Computed values

We ran PBEsol on V2AlB2 [No. 65] (cell parameters taken from Mn2AlB2) and found that its magnetic moment is 0.1 Bohr magnetons per atom.
We ran r2SCAN on W2RuPd2Si4 [No. 156] and found that its cell volume per atom is 16 Å³/atom.
When Hf3SnSe7Te [No. 156] is calculated with HSE06, the N(E) within ~0.4 eV of EF is 0.093 states/eV per atom.
We ran r2SCAN on CdHg2ZnTe4 [No. 160] and found that its formation enthalpy is -0.4 eV/atom.
When cubic CoO [No. 225] (+1.6% (110) biaxial strain) is calculated with LAK (remark: not the ground state), the N(E) within ~0.2 eV of EF is 1.600 states/eV per atom, the ⟨vF⟩ is 1.015 10⁵ m/s, the spin polarization near EF is -99.74 % and the maximum spin magnetic moment on a single atom is 2.701 μB. In experiments on unstrained CoO (NaCl type, Fm-3m), the ordered moment is 3.8 μB (for Co, extrapolated to 0 K).
We ran SCAN on WGe2 [No. 62] and found that its calculated bandgap is 0.0 eV.
We ran PBEsol on PrNiSi [No. 129] and found that its unit-cell parameter a is 4.021 Å, its c is 6.628 Å, its D_calc is 7.056 g cm⁻³ and its average distance from each atom to its closest neighbor is 2.546 Å.
We ran BEEF-vdW on A15 V3Pd [Pm-3n] (+2.4% shear strain between [110] and [001]) and found that its N(E) within ~0.2 eV of EF is 1.638 states/eV per atom.